Calculated properties

We ran r²SCAN+rVV10 on the orthorhombic platinum silicide (100)/rhombohedral Ca$_{2}$Pt$_{3}$O$_{8}$(0001) interface (remark: this method failed a lab check: work of separation) and found that its work of separation (WoS) is 2.41 J/m^2.
We ran r²SCAN+rVV10 on rhodium(111) in contact with Sr-terminated orthorhombic perovskite-structured strontium hafnate (010) (remark: this method failed a lab check: a work of adhesion's change between two substrates) and found that its interfacial cleavage energy is 1.15 J/m^2, its work of adhesion W$_{ad}$ (at most 2γ_metal) is 1.15 J/m^2 and its Young's contact angle is 125 deg.